| Crystal | Space group | System | Theory | Remark | Magnetic moment per atom [μB/atom] |
|---|---|---|---|---|---|
| tetragonal FeRhCo2 | I-4m2, #119 | (100) surface plane, 5.4-Å-thick slab | r²SCAN+rVV10 | - | 2.0 |
| LaVO3 | - | (100) film, about 8 Å thick, with S for the outermost O | HSE06 | - | 0.4 |
| monoclinic CeNbO4 | - | (010) surface plane, 5.6-Å-thick slab | HSE06 | - | 0.2 |
| monoclinic Mg4NiO5 | C2/m, #12 | (100) surface plane, 17.1-Å-thick slab | r2SCAN | - | 0.2 |
| rhombohedral CuMnNiGeO6 | R3, #146 | - | AM05 | not the ground state | 0.4 |
| orthorhombic CrGa2Sb2 | Ibam, #72 | - | PBEsol | - | 0.4 |
| CoNiCu2 | P3m1 | - | PBEsol | - | 0.5 |
| trigonal Co2Ag3Cu | P3m1, #156 | (11-20) surface plane, 4.0-Å-thick slab | HSE06 | - | 0.7 |
| tetragonal YbCr2Si2 | I4/mmm, #139 | (100) surface plane, 3.7-Å-thick slab | mBEEF | doubtful: the result may owe much to the strain of another method's geometry; 4f moments left out | 0.4 |
| tetragonal CoNiCu3Al5 | P4mm, #99 | (110) surface plane, 4.1-Å-thick slab | HSE06 | - | 0.2 |
| Cr3Pd2 | - | (110) film, about 8 Å thick, with Ta for the outermost Cr | r2SCAN | doubtful | 0.9 |
| tetragonal CaCoF4 | I4_1/a, #88 | (001) surface plane, 10.9-Å-thick slab | r2SCAN | - | 0.5 |